Simulation summary

1. β-Si3N4(0001) with 6.0 Cl and 6.0 NH per nm², reaction MoF6 → MoF5(Cl)* + F* (in which the surface's Si-Cl bond parts, with what it took from the surface in brackets), 1.50 nm² cell: rev-vdW-DF2//r2SCAN+rVV10 (remark: r2SCAN+rVV10 missed its lab check on barriers) activation energy from the adsorbed state 1.74 eV, transition-state energy relative to the separated reactants 1.55 eV
2. amorphous HfO2 with 6.7 OH per nm², reaction OH* + OctSH → C8H17S* + H2O (OctSH = 1-octanethiol), 2.39 nm² cell: rev-vdW-DF2//r2SCAN+rVV10 (remark: r2SCAN+rVV10 missed its lab check on barriers; a lower path may exist; one patch of a glass that a learned potential made) activation energy from the adsorbed state 0.56 eV, transition-state energy relative to the separated reactants -0.71 eV
3. bare TiN(100), reaction RuCpEt(CO)2 → Ru(C5H5)Et(CO)* + CO* (RuCpEt(CO)2 = dicarbonyl(cyclopentadienyl)(ethyl)ruthenium) at a full inhibitor layer of bis(dimethylamino)dimethylsilane (bound by SiMe2(NMe2)2 → SiC4H12N* + C2H6N*; 1.1 per nm²), 1.78 nm² cell: r2SCAN+rVV10 (remark: not checked against measurements; from a constrained structure, not a true saddle; its electronic state is in doubt) activation energy from the adsorbed state 1.22 eV
4. Si(100)-(2×1) surface with one NH2 and one H per dimer and all NH2 groups aligned on one side of the row, reaction N-H* + Ru(dmbd)(CO)3 → N-Ru(CO)3(dmbd·H)* (Ru(dmbd)(CO)3 = tricarbonyl(2,3-dimethylbutadiene)ruthenium), 1.18 nm² cell: optB88-vdW//r2SCAN+rVV10 (remark: r2SCAN+rVV10 missed its lab check on barriers; a lower path may exist) activation energy from the adsorbed state 1.66 eV, transition-state energy relative to the separated reactants 0.88 eV
5. OH-terminated amorphous SiO2 (4.1 OH nm⁻²), reaction O-[C3H9Si]* + Ni(dmap)2 → O-Ni(dmap)* + [C3H9Si]dmap (Ni(dmap)2 = bis(1-dimethylamino-2-propoxo)nickel) at a full inhibitor layer of (dimethylamino)trimethylsilane (bound by SiMe3(NMe2) + H* → SiC3H9* + C2H7N; 2.8 per nm²), 1.45 nm² cell: r2SCAN+rVV10 (remark: not checked against measurements; a higher saddle may lie on the way; crowded by its periodic images; one patch of a glass that a learned potential made; the slab has a lower form) activation energy from the adsorbed state 2.63 eV
6. Ru(0001), with a full layer of H in fcc hollows, reaction Ru(tmm)(CO)3 → Ru(CO)3* + tmm* (Ru(tmm)(CO)3 = tricarbonyl(trimethylenemethane)ruthenium), 1.01 nm² cell: optB88-vdW//r2SCAN+rVV10 (remark: r2SCAN+rVV10 missed its lab check on barriers; the saddle may be that of another motion) activation energy from the adsorbed state 1.65 eV, transition-state energy relative to the separated reactants 1.08 eV
7. clean W(110), reaction MoOCl4 → MoOCl3* + Cl* at a full inhibitor layer of aniline (bound by aniline → C6H6N* + ½ H2; 2.7 per nm²), less one molecule per cell,, 1.48 nm² cell: rev-vdW-DF2//r2SCAN+rVV10 (remark: not checked against measurements; from a constrained structure, not a true saddle; its electronic state is in doubt) activation energy from the adsorbed state 0.49 eV
8. bare Cu(111), reaction Mn(iPr-amd)2 → C16H33MnN4* + H* (by C-H scission; Mn(iPr-amd)2 = bis(N,N'-diisopropylacetamidinato)manganese), 1.48 nm² cell: RPBE//r2SCAN+rVV10 (remark: r2SCAN+rVV10 missed its lab check on barriers; crowded by its periodic images; the adsorbed molecule has a nearly broken bond) activation energy from the adsorbed state 1.34 eV